- β-silicon nitride, vacancy–boron defect pair (V<sub>N</sub>–B<sub>Si</sub>), charge -1, spin 1/2, on the N site with 3 Si at a mean 1.73 Å, about Cs symmetry, nucleus: N with 3 Si at 1.71 to 1.78 Å, 1.78 Å from the atom with the most spin: HSE06 (remark: this charge is never the stable one) isotropic hyperfine parameter A<sub>iso</sub> of ¹⁴N 17.1 MHz, dipolar hyperfine coupling T of ¹⁴N (A∥ = A<sub>iso</sub> + 2T) 1.03 MHz, ¹⁴N quadrupole coupling constant e²qQ/h -2.32 MHz, EFG asymmetry parameter η 0.18, spin-up minus spin-down electron count in the atom's Voronoi cell 0.024 electrons, atomic s spin population ρ<sub>s</sub> (PAW sphere) 0.005 electrons